First-principles data

formula & symmetry & case & method & e²qQ/h for ¹¹B [MHz] & site spin magnetisation (Voronoi-cell integration) [electrons] \\
\hline
h-BN & P63/mmc & B on N's site next to N on B's site, at the measured lattice, charge +1, spin 1/2, about Cs symmetry, nucleus: B with 3 N at 1.37 to 1.45 Å, 1.45 Å from the atom with the most spin & r²SCAN on HSE06 geometries & 3.75 & 0.012 \\